Computed values

## InP(110) (clean surface), surface In atom (bonded to 3 P, and to N of the adsorbate; 0.4 Å below the adsorbate-free surface's top heavy atom) beside intact adsorbed pyridine, adsorbed at an areal density of 0.68/nm²
r²SCAN ΔSCF on r²SCAN+rVV10 geometries results
remark: its lab check passed, but had no case like this; its calibration, in a metal, may not carry over
In 3d5/2 BE (vs. E_vac of the adsorbate-free surface, one-point calibration to experiment): 449.23 eV